Computed values

crystal  space group  case  functional  remark  calculated band gap [eV]  experiment
MgSiP2  R-3m  (10-10) surface, 7.1 Å film  LDA  -  0.00  bulk MgSiP2 (chalcopyrite, I-42d): band gap 2.03 eV (298 K, pseudodirect, E perpendicular to c, photoconductivity)
HfZrS2O2  Cmmm  -  TPSS  doubtful: so small a gap may close between the k-points  0.07  -